First-principles data

methylated amorphous SiO2 (a model of SiOCH), with 2.8 Si-CH3 and 1.4 OH per nm², reaction [C2H3O2]* + MoCl5 → Cl* + [C2H3O2]MoCl4 at a full inhibitor layer of acetic acid (bound by AcOH + OH* → C2H3O2* + H2O; 0.7 per nm²), 1.45 nm² cell, gas at 10 Pa by transition-state theory on r2SCAN+rVV10 (remark: not checked against measurements; from a constrained structure, not a true saddle; one patch of a glass that a learned potential made; the slab may have a lower form; with estimated vibrations) -> Arrhenius parameter Ea for the rate constant from the adsorbed state at 400 °C 1.09 eV, log10 of the prefactor of the reaction from the adsorbed state in s⁻¹ at 400 °C 11.8, lg(k/s⁻¹) for the reaction starting from the adsorbed state, 400 °C 3.6, base-10 logarithm of the reverse rate coefficient in s⁻¹ at 400 °C 6.8, log10 of the reactive sticking coefficient at 400 °C -10.3
amorphous Si3N4 surface with 4.3 NH2 nm⁻² and 4.3 NH nm⁻², reaction [C5H7O2]* + RuO4 → [C5H7O2]O2RuO2* at a full inhibitor layer of acetylacetone (enol) (bound by Hacac + NH2* → C5H7O2* + NH3; 3.4 per nm²), less one molecule per cell,, 1.16 nm² cell, gas at 10 Pa by transition-state theory on r2SCAN+rVV10 (remark: not checked against measurements; an unconfirmed saddle; its edge-sharing tetrahedra may be unusually reactive; one patch of a glass that a learned potential made; the slab has a lower form; with estimated vibrations) -> Arrhenius parameter Ea for the rate constant from the adsorbed state at 250 °C 0.33 eV, log10 of the prefactor of the reaction from the adsorbed state in s⁻¹ at 250 °C 11.7, lg(k/s⁻¹) for the reaction starting from the adsorbed state, 250 °C 8.5, base-10 logarithm of the reverse rate coefficient in s⁻¹ at 250 °C -1.7, log10 of the forward rate per site in s⁻¹ at 250 °C, ignoring the reverse reaction 2.3